HSE06 run on nitrided SiO2/Si0.75Ge0.25(110) (strained to Si), Si atom (bonded to 3 O at 1.54 to 1.55 Å; 0.0 Å from the defect's centre; 5.7 Å into the amorphous SiO2 from the interface) at a Si dangling bond (backed by three O) (charge +1; 5.7 Å into the amorphous SiO2 from the interface) in a stack (remark: one small model of the interface) finished: ground-state IAO charge of Si = 1.92 e